First-principles data

iron tin germanide (Fe3SnGe) (space group #160), (0001) in-plane biaxial strain of -2.25% | r²SCAN | near-Fermi-level density of states (DOS, window half-width ≈ 0.2 eV) 0.562 states/eV per atom | near-E_F spin polarization -31.06 % | largest local spin magnetic moment μ_spin 2.484 μ_B
α-nickel monosulfide | r²SCAN | near-Fermi-level density of states (DOS, window half-width ≈ 0.2 eV) 0.624 states/eV per atom | ⟨v_F⟩ 3.487 10⁵ m/s
GeBiSbSe4 (space group R3m), +1.5% biaxial strain in the (0001) plane | LDA | near-Fermi-level density of states (DOS, window half-width ≈ 0.2 eV) 0.331 states/eV per atom
titanium monosilicide (TiSi) (space group #65), P = 7.5 GPa | r²SCAN | near-Fermi-level density of states (DOS, window half-width ≈ 0.2 eV) 0.480 states/eV per atom